HSE06 run on CdAl4Sb4S in #160 finished: calculated smallest valence-to-conduction band separation at the same k-point = 1.35 eV, crystal density = 4.29 g/cm³, decomposition energy (negative if stable) = 7 meV/atom
r²SCAN run on CaSb2Te4 in #166 finished: mean atomic volume = 34.1 Å³ per atom